Calculated properties

(101) face of α-cristobalite SiO$_{2}$ bearing 2.4 –OSi(CH3)3 and 2.4 –OH groups per square nanometer, band of the rock of CH3 bonded to Si (the highest in wavenumber of 3 such; one mode per cell) at the reacting site after the step O-H* + HfCl4 → O-HfCl3* + HCl, 1.6 nm² supercell by r2SCAN+rVV10 (remark: such values missed their lab check in r2SCAN+rVV10; one of several forms of this termination; the product may have lower forms) -> harmonic wavenumber 891 cm-1, harmonic wavenumber with D in place of H 736 cm-1